| formula | system | method | remark | reaction energy for dissociation at 0 K [eV] |
|---|---|---|---|---|
| the gas-phase dissociation CClBrI2⁻ → CClBrI + I⁻ | - | ωB97M-V//ωB97X-D3(BJ) | not checked against measurements | 0.47 |
| gas-phase dissociation OsCp⁻ → Os + Cp⁻ | - | ωB97M-V//ωB97X-D3(BJ) | not checked against measurements; a ground state's spin is unsure | 2.00 |
| gas-phase dissociation SiCpH⁻ (rearranged) → SiH⁻ + Cp | - | ωB97M-V//ωB97X-D3(BJ) | not checked against measurements | 2.41 |
| loss of F⁺ from gas-phase WF4Cl2⁺ leaving neutral WF3Cl2 | - | ωB97M-V//ωB97X-D3(BJ) | not checked against measurements | 10.48 |
| SeHBr⁺ → SeBr⁺ + H (gas phase) | - | ωB97M-V//ωB97X-D3(BJ) | not checked against measurements | 2.84 |
| WO2(NH2)⁺ → WO(NH2)⁺ + O (gas phase) | - | ωB97M-V//ωB97X-D3(BJ) | not checked against measurements; a ground state's spin is unsure | 6.34 |
| gas-phase dissociation AlMe(PH3)⁺ → AlMe⁺ + PH3 | - | ωB97M-V//ωB97X-D3(BJ) | not checked against measurements | 1.08 |
| S⁻ formation from gas-phase MoO2S⁻ by neutral loss of MoO2 | - | ωB97M-V//ωB97X-D3(BJ) | not checked against measurements; unsure, as CCSD(T) disagrees | 5.42 |
| gas-phase dissociation MeNO2⁺ → NO2 + CH3⁺ | parent molecule: nitromethane | ωB97M-V//ωB97X-D3(BJ) | not checked against measurements | 1.26 |
| gas-phase reaction SnCl2(CO)⁻ (weakly bound complex) → SnCl(CO) + Cl⁻ | - | ωB97M-V//ωB97X-D3(BJ) | not checked against measurements | 1.88 |
| SiH2⁺ formation via neutral loss of NCO from SiH2(NCO)⁺ in the gas phase | - | ωB97M-V//ωB97X-D3(BJ) | not checked against measurements | 5.47 |
| the gas-phase dissociation Ta(NtBu)(NH2)⁻ → Ta(NH2) + NtBu⁻ | - | ωB97M-V//ωB97X-D3(BJ) | not checked against measurements | 6.27 |